Simulation summary

monoclinic In3Al2GaP2As4 in C2, #5 by WC (remark: doubtful: it includes the strain energy of another functional's geometry) → energy of mixing from In3Ga3P2As4 and In3Al3P2As4 in the P2 structure 2.558 meV/atom
tetragonal KLaTiO4(100) surface in P4/nmm, #129, 7.6 Å film by DFT (r2SCAN) → electron affinity 1.4 eV
trigonal ordered ZnSe0.5Te0.5(11-20) surface in P3m1, #156, 4.1 Å film by DFT-LDA → ionization energy 5.9 eV
rhombohedral ordered AlP0.6As0.4 in R3m, #160 by hybrid DFT (HSE06) → calculated widest gap near the Fermi level 2.058 eV, calculated gap between filled and empty levels 2.058 eV
rock-salt InN in Fm-3m, (110) surface, 8.2 Å film by DFT (PBEsol) → surface energy 1.7 J/m2
orthorhombic CaZn3O4(010) surface in Amm2, #38, 11.8 Å film by PBEsol+D3(BJ) → electron affinity 4.0 eV
trigonal ordered MgS0.5Se0.5(11-20) surface in P3m1, #156, 10.3 Å film by DFT (PBE) → surface energy 0.5 J/m2
Cu3Au-type ScPt3, neutral missing Sc atom (V_Sc), 32-atom cell, Pt-rich by DFT (PBE) → formation energy 0.9 eV